DFT results

We ran rVV10 on C10H16N2Se2 [No. 2] (at p = 1 GPa) and found that its hole eff. mass (directional harmonic avg.) is 2.096 mₑ. We ran revTPSS on Ti3NbMn4 [Pmmm] (+6.75% shear strain between [010] and [100]) and found that its near-Fermi-level density of states (DOS, window half-width ≈ 0.2 eV) is 0.978 states/eV per atom. We ran r2SCAN meta-GGA on NiUP2 [No. 129] and found that its magnetization M is 0.35 μ_B/atom. When CoAl3 [P63/mmc] (+1.5% uniaxial strain along [0001]) is calculated with HSE06 hybrid DFT, the mean atomic volume is 13.8 Å^3/atom. We ran BLYP on Rh4Cr [No. 87] (remark: doubtful: it includes the strain energy of another functional's geometry) and found that its E_form is -0.04 eV per atom. When CuCdGaS3 [Cm] (P1 order with 57% unlike pairs) is calculated with AM05 (remark: doubtful: it includes the strain energy of another functional's geometry), the E_form is -0.54 eV per atom. We ran HSE06 hybrid DFT on Ga4Au3NiCa2 [No. 115] (+3.6% (100) biaxial strain) and found that its theoretical energy band gap is 0.00 eV. When MgLaNi2In2 [P-3m1] is calculated with MVS, the near-Fermi-level density of states (DOS, window half-width ≈ 0.2 eV) is 0.773 states/eV per atom.